decomposition of surface-bound MoO₂Br₂ to surface-bound MoO₂Br and Br on Mo(110) with 10.7 coadsorbed O atoms per nm², 1.12 nm² surface supercell / optB88-vdW//rev-vdW-DF2 (remark: the same calculation in rev-vdW-DF2 missed its lab check on clean surfaces' barriers; the layer rearranges into a higher form than its reference, and a lower one may exist; it may split as it lands; the layer has a lower arrangement that the search missed; the barrier may be too high, as the path starts above the reactants' lowest state) / reaction barrier measured from the adsorbed reactant: 0.64 eV
near-interface oxygen vacancy in a-Al₂O₃/a-InGaZn₄O₇, 1.3 Å into the amorphous Al2O3 from interface 2, total charge +2, reaction: H in the O vacancy + H on a nearby anion → the vacancy + H2 / r2SCAN + harmonic transition-state theory (remark: one path at one site in one model; may include a change elsewhere in the stack; only H's modes are counted; no tunnelling; not checked against measurements) / kH/kD for the reverse reaction at 125 °C: 2.2 / kH/kD for the reverse reaction at 400 °C: 1.9
CH₂CCCHCHCH* → CH₂CCCHCHC* + H* on Rh(211) / RPBE//rev-vdW-DF2 / reaction barrier measured from the adsorbed reactant: 0.56 eV
alpha-Si3N4 [P31c], Bi on Si's site, on the 6c site with 4 N neighbours at a mean 1.74 Å, with the pure elements as reservoirs / rev-vdW-DF2 with HSE06 band edges (remark: not converged with the cell's size; not checked against measurements) / defect formation energy E^f for a mid-gap Fermi level: 6.73 eV / preferred defect charge q with the electron chemical potential at mid-gap: -1 e
N on O's site in amorphous In-Ga oxide (In:Ga = 3:1), at an O site originally bonded to Ga at 1.85 Å, In at 2.17 Å, In at 2.31 Å, In at 2.32 Å / HSE06 (remark: a learned potential made the glass; not checked against measurements, and a related check on crystals missed; one site in one model) / O-vacancy filling reaction energy vs. ½N₂ (q_empty = 0, q_filled = -1, EF at CBM, favorable below zero): 0.19 eV / O-vacancy filling reaction energy vs. ½N₂ (q_empty = +2, q_filled = -1, EF at CBM, favorable below zero): 0.16 eV
T-phase (P42/nmc) Hf₀.₅Zr₀.₅O₂ (100) film with 16 layers of metal ions and vacuum on both sides, 3.6 x 3.6 x 5.2 Å reference cell for hkl, interleaved Hf and Zr planes, uncovered surfaces / r2SCAN+rVV10 (remark: not checked against measurements) / ECN of cation layer 7 from each surface, averaged over the two sides: 6.6 / ECN of cation layer 8 from each surface, averaged over the two sides: 6.7
polar orthorhombic (Pca21) ZrO2, (001) film at +1% biaxial strain, uniform polarization reversal with the polar and spacer layers swapping roles / r2SCAN+rVV10 (remark: not checked against measurements) / ferroelectric switching barrier: 42.6 meV per formula unit / half the switched polarization along c: 49.9 μC/cm²
loss of one H atom from adsorbed SiH₃CH₃ to the surface, forming SiH₂CH₃* and H*, on Si-terminated TiSi₂ (C54) (111) / RPBE//rev-vdW-DF2 (remark: only an estimate, as no saddle converged; the reactant is unbound in this method, so this means little) / reaction barrier measured from the adsorbed reactant: 0.10 eV
bilayer of α-In2Se3 (fourfold side up) on α-In2Se3 (fourfold side down) in AbBcA BcAaB stacking, stacking written from the bottom layer up, anion sites capitalized / rev-vdW-DF2 with spin-orbit coupling (remark: not checked against measurements) / VBM relative to the vacuum level above (at 0.38 of the way from Γ to K): -5.208 eV / layer-projected weight of the valence band maximum (VBM) on layer 1 from the bottom: 50 % / layer-projected weight of the valence band maximum (VBM) on layer 2 from the bottom: 50 % / energy of the conduction band bottom at the zone centre with the top-side vacuum level set to zero: -4.766 eV / layer 1 character of the conduction-band minimum (bottom layer = 1): 50 % / layer 2 character of the conduction-band minimum (bottom layer = 1): 50 %
amorphous In-Ga-Zn oxide (In:Ga:Zn = 1:1:4), In atom (bonded to 5 O; 2.74 Å from the defect) at interstitial H (charge -1; as a hydroxyl; nearest metals Zn at 2.4 Å, Zn at 2.6 Å, Zn at 2.6 Å, Ga at 2.7 Å and In at 2.7 Å) / HSE06 on r2SCAN geometries (remark: such values missed their lab check, which had only other elements; a learned potential made the glass; the structure isn't a minimum in HSE06; it may ionize in a larger cell; metals trap two of the electrons, and in HSE06 such forms are almost never as stable as charge +1) / ¹¹⁵In NQCC (C_Q): -151 MHz
beta-Ga2O3 [C2/m], Si on O's site, on the 4i site with 3 Ga neighbours at a mean 1.87 Å / DD-RSH-CAM / nearest-neighbor Si-O distance (charge state +4): 1.64 Å / off-center distance of the Si dopant, charge state +4: 2.48 Å / nearest-neighbor Si-O distance (charge state +2): 1.68 Å / off-center distance of the Si dopant, charge state +2: 1.78 Å / nearest-neighbor Si-O distance (charge state 0): 1.77 Å / off-center distance of the Si dopant, charge state 0: 0.66 Å
clean NiSi(010) surface (indexed in Pnma with b as the shortest axis), C atom (bonded to H and 2 O, and to Si of the surface) of intact adsorbed HCOOH, at a coverage of 0.89/nm² / r2SCAN on r2SCAN+rVV10 geometries (remark: the thin slab distorts; the surface is metastable, as it has a lower form) / ground-state Bader charge of C: 0.46 e / Q_Bader of C (final state, incl. core-hole charge): -0.23 e / ΔN_Bader of the adsorbate (core-hole state minus ground state, overestimates charge transfer): 0.50
baddeleyite-type HfO₂, (Hᵢ–Nᵢ) defect complex, spin magnetic moments of 1 and 0 μB in charge states +3 and +2, respectively, metastable in charge state +2 / r²SCAN (remark: the pair isn't bound at some charges; this method missed its lab check) / (+2/+3) charge transition level above the VBM: 1.01 eV / (+2/+3) charge transition level below the CBM: 3.57 eV
2×1-reconstructed Si(100) with both atoms of each dimer terminated by one H apiece, reaction Si-H* + SiCl4 → Si-SiCl3* + HCl, 1.18 nm² supercell, gas pressure 10 Pa / transition-state theory on HSE06-D3(BJ)//r2SCAN+rVV10 (remark: r2SCAN+rVV10 missed its lab check on sticking probabilities; an upper limit; other bonds change too; with estimated vibrations) / log10[k(250 °C)/s⁻¹] for the adsorbed precursor state reacting: -6.5
gaseous Mo(PhEt)(CO), name: carbonyl(ethylbenzene)molybdenum / ωB97M-V//ωB97X-D3(BJ) / Mo 4d contribution to the orbital occupied by the extra electron at the optimized anion geometry: 42 % / C 2p contribution to the orbital occupied by the extra electron at the optimized anion geometry: 39 % / O 2p contribution to the orbital occupied by the extra electron at the optimized anion geometry: 12 % / proportion of the added electron's orbital lying outside the occupied shells of the free atoms at the optimized anion geometry: 6 % / excess-electron orbital RMS radius (optimised anion): 2.0 Å
4H-SiC [P63mc], Si on C's site, in its lowest form at each charge / HSE06 (remark: not checked against measurements) / ΔE^f (q = +1, EF = Ev, hydrostatic, ΔV/V0 = -1.5%): 319 meV / ΔE^f (q = +1, EF = Ev, hydrostatic, ΔV/V0 = +1.5%): -312 meV / E_form(ε_biax = -2%) − E_form(ε_biax = 0), (001) plane, q = +1, EF = EV: 754 meV / formation enthalpy change of the defect in charge state +1 with uniaxial loading along [100] to -1% strain, preferred orientation, Fermi energy at the valence-band edge: 138 meV / formation enthalpy change of the defect in charge state +1 with uniaxial loading along [100] to +1% strain, preferred orientation, Fermi energy at the valence-band edge: -146 meV
gaseous ZrCl3, name: zirconium trichloride / ωB97X-D3(BJ) / zirconium–chlorine distance (centre to ligand): 2.330 Å / Cl–Zr–Cl angle: 120 °
tetragonal (P42/nmc) Hf0.5Zr0.5O2 with Y on 12.5% of the cation sites, Ge on 6.25% of the cation sites and compensating vacancies on 3.12% of the O sites, stress-free, one quasi-random Hf13Zr13Y4Ge2O62 cell / PBEsol (remark: not checked against measurements) / theoretical energy gap (counting any defect levels): 3.87 eV
rutile-type TiO₂ with 1 Ba on the Ti sublattice and 2 F on the O sublattice per 16-formula-unit cell, space group P1, lowest-energy configuration sampled, fully relaxed at zero pressure, a ≤ b in the parent rutile frame / LDA (remark: not checked against measurements; the rutile cell is partly reconstructed; the rutile cell can't hold a distortion that may lower it; undoped rutile TiO2 comes out much too soft; includes local shifts around the defects) / mean Ti polar displacement along the a axis: 0.015 Å / average b-axis polar displacement of titanium atoms: 0.053 Å / mean polar off-centring of titanium along the c axis: 0.025 Å
wurtzite AlN with Ga on 4.17% of the cation sites and La on 4.17% of the cation sites, stress-free, one quasi-random Al44Ga2La2N48 cell / r2SCAN+rVV10 / stiffened longitudinal acoustic velocity along c: 10.29 km/s
the reaction PH* → H* + P* on Si-terminated Mo3Si(110) / r2SCAN+rVV10//rev-vdW-DF2 (remark: not checked against measurements) / surface reaction energy ΔE, each adsorbate in its own cell: -0.11 eV
P21/c ZrO₂ with 6.25% of the cations replaced by K, charge-balanced by O vacancies at 4.69% site concentration, zero pressure, one Zr₃₀K₂O₆₁ SQS / PBEsol / εr^S (static, mean): 20.2 / lowest eigenvalue of the clamped static dielectric tensor: 16.8 / middle eigenvalue of the static dielectric tensor at fixed strain: 21.6 / largest principal static dielectric constant at fixed strain: 22.2
reaction Ta(N(CH3)2)5(NH)* → Ta(N(CH3)2)4(NH)* + N(CH3)2* on N-terminated ε-TaN(10-11) / harmonic transition-state theory on rev-vdW-DF2 (remark: this method missed its lab check on barriers) / log10 k_fwd (s⁻¹) at 200 °C: 6.6 / log10 k_fwd (s⁻¹) at 300 °C: 7.8 / log10 k_fwd (s⁻¹) at 400 °C: 8.6 / log10(k_rev/s⁻¹) at 300 °C, per site at unit coverages: -19.1
α-Al₂O₃(0001) slab with a fluorinated surface holding 10.2 F per nm², reaction Al(TMEDA)* + 3 F* → Al vacancy + AlF3(TMEDA)(g) (TMEDA = tetramethylethylenediamine) at a top Al atom (originally bonded to 3 F and 3 O), rebuilt surface, 1.37 nm² simulation cell / HSE06-D3(BJ)//r2SCAN+rVV10 (remark: not checked against measurements; the starting site has a lower form; the surface has many rebuilt forms, and lower ones may exist) / ΔE_des of the etch product: 4.82 eV
elementary step IrF₂* + H* → IrF* + HF* on Ir(111) / harmonic transition-state theory on r2SCAN+rVV10//rev-vdW-DF2 (remark: the same calculation in rev-vdW-DF2 missed its lab check on barriers) / common logarithm of the rate constant of the forward reaction in s⁻¹ per site, at 200 °C and unit coverages: 8.6 / common logarithm of the rate constant of the forward reaction in s⁻¹ per site, at 300 °C and unit coverages: 9.3 / common logarithm of the rate constant of the forward reaction in s⁻¹ per site, at 400 °C and unit coverages: 9.7 / log10(k_rev/s⁻¹) at 300 °C, per site at unit coverages: 7.0
diamond (C), point defect Ruᵢ / r2SCAN with HSE06 band edges (remark: a lower state may be missing; not converged with the cell's size; less sure for a partly filled d or f shell; an unsure finite-size correction; the host's gap may be too narrow) / (+1/+2) charge transition level above the VBM: 1.25 eV / (+1/+2) charge transition level below the CBM: 4.05 eV
clean Si(001)-(2×1) with a subsurface Ga atom under the reaction site, reaction SiH3CH3(g) → SiH2CH3* + H* (dissociative adsorption) at the two atoms of one dimer (bare Si and bare Si), surface cell area 2.36 nm² / RPBE//r2SCAN+rVV10 (remark: r2SCAN+rVV10 missed its lab check on barriers) / barrier height referenced to the adsorbed state: 0.24 eV / transition-state energy relative to the separated reactants: 0.33 eV / reverse barrier: 1.95 eV / overall reaction barrier, maximum energy rise from any state to a subsequent state: 0.33 eV
gas-phase reaction SiH3(SiCl3) → SiH3 + SiCl3 / a collision-limit estimate on ωB97M-V//PBE0-D3(BJ) (remark: not checked against measurements) / upper bound on log10(k∞/s⁻¹) at 200 °C: -17.7 / upper bound on log10(k∞/s⁻¹) at 300 °C: -11.4 / upper bound on log10(k∞/s⁻¹) at 400 °C: -7.0
ZrO₂:(Y,Mo) in the polar Pca2₁ phase, on 12.5% and 6.25% of cation sites respectively, zero pressure, one Zr₂₆Y₄Mo₂O₆₄ SQS / HSE06 (remark: not checked against measurements; uncertain, as one strain is very soft) / polycrystalline bulk modulus in the Hill approximation: 132 GPa / shear modulus (Voigt–Reuss–Hill average): 78 GPa
the aqueous equilibrium [Ta(O2)(OH)4(H2O)]⁻ + H2O2 ⇌ [Ta(O2)2(OH)2(H2O)]⁻ + 2 H2O, ligand, in any protonation state: peroxide / r2SCAN-D4/SMD//B3LYP-D4 with no outer waters (remark: not checked against measurements, and ωB97M-V/SMD's mean absolute error on binding constants is 8.1 log units) / decimal logarithm of the equilibrium constant K at 25 °C: 7.1
dried a-SiO₂ substrate with strained Si exposed at the surface and free OH at 1.4 groups/nm², reaction MoO2Cl2 → MoO2Cl2* (in which the surface's O-Si bond parts) at a full inhibitor layer of butanethiol (bound by BuSH → C4H9S* + H*; 0.7 per nm²), 1.45 nm² surface unit cell / rev-vdW-DF2//r2SCAN+rVV10 (remark: not checked against measurements; one patch of a glass that a learned potential made; the slab has a lower form) / ΔE, separated reactants → adsorbed products: -1.28 eV
a-InGaZnO (In:Ga:Zn = 5:1:3), O atom (bonded to 2 In and 2 Zn; 3.12 Å from the defect) at an O vacancy holding one H (charge +1; as H on metal; the missing O was bonded to 1 Ga and 2 Zn; nearest metals Ga at 1.8 Å, Zn at 2.0 Å, Zn at 2.3 Å, Zn at 2.9 Å and Zn at 3.2 Å) / r²SCAN (remark: such values missed their lab check; a learned potential made the glass) / ¹⁷O quadrupole coupling C_Q (eQV_zz/h): -2.70 MHz / quadrupolar asymmetry: 0.75